With r2SCAN+rVV10, we obtain for RuP2(010) on top of ScAl3N4(010) [wurtzite (11-20)], fit 2 a work of separation of 2.00 J/m², a shortest distance across of 1.70 Å and an interface dipole of 2.02 eV.